Computed values

tetragonal Au₄Hf (space group No. 87), +0.5% [001] uniaxial strain / GGA-PBEsol / density of states within about 0.2 eV of the Fermi energy: 0.291 states/eV per atom / strain-induced change in total energy: 0.062 meV atom⁻¹ / uniaxial stress (tension positive): 0.280 GPa
tetragonal HgIn₂LaSi (space group No. 107) / LDA / density of states within about 0.2 eV of the Fermi energy: 0.481 states/eV per atom
Sc2HfN2 (space group R-3m) / r²SCAN / density of states within about 0.2 eV of the Fermi energy: 0.514 states/eV per atom / directionally averaged bare plasma frequency: 2.921 eV / intraband plasma frequency ω_p (E ∥ c): 2.201 eV / bulk resistivity × MFP, directional mean: 19.07 10⁻¹⁶ Ω m² / ab-plane ρ × λ: 16.17 10⁻¹⁶ Ω m²
Ti3MgC (space group Pm-3m), on the lattice of Ti3AlC / LDA / density of states within about 0.2 eV of the Fermi energy: 0.578 states/eV per atom